| crystal | symmetry | case | theory | remark | result |
|---|---|---|---|---|---|
| Y3ScIr4(110) | P4/mmm | 6.9-Å-thick slab | DFT (PBEsol) | - | surface energy 1.69 J/m² |
| delta-AuSn | P63/mmc | substitutional vanadium impurity at the Au site, 1/16 substitution | DFT (PBEsol) | - | substitution energy 1.19 eV |
| Pb2Sn4S3Se3(110) | P2/m | 10.8-Å-thick slab | DFT-LDA | - | ionization potential 4.86 eV |
| tantalum dioxide fluoride | Ima2 | substitutional vanadium impurity at the Ta site, 1/8 substitution | r2SCAN meta-GGA | doubtful: it includes the strain energy of another functional's geometry | substitution energy 2.61 eV |
| SiSn | Pmm2 | neutral O(i) center, Si-rich limit, 24-atom supercell | optB86b-vdW | doubtful: it includes the strain energy of another functional's geometry | formation energy -3.47 eV |
| GeSe2 | I-42d | C substituting for Ge, 1 in 10 | DFT (PBEsol) | - | substitution energy 2.99 eV |
| TiPSe4 | P2/m | - | HSE06+D3(BJ) | - | density of states within about 0.4 eV of the Fermi level 0.255 states/eV per atom |
| K3B6O10Br | R3m | Rb substituting for K, 1 in 6 | HSE06 hybrid DFT | - | lattice constant a 10.13 Å; lattice constant c 9.009 Å; mean distance from the doped site to its 6 nearest neighbours 2.911 Å; change in volume per atom 1.054 % |
| SrCuSb(11-20) | P63/mmc | 8.9-Å-thick slab | optPBE-vdW | - | theoretical smallest direct gap 0.685 eV |
| LiSb3O8 | P21/c | Cl(O) center (site 3 of 4), 6.25% Cl substitution | DFT (PBEsol) | - | theoretical widest gap near the Fermi level 0.710 eV; theoretical gap between filled and empty levels 0.000 eV |
| RbNdS2(11-20) | R-3m | 4.1-Å-thick slab | MGGAC | - | net magnetic moment 0.75 μB per atom |
| HfVO4 | P2/c | (010) surface, 5.1 Å film | r2SCAN+D3(BJ)-ATM | - | electron affinity 4.92 eV |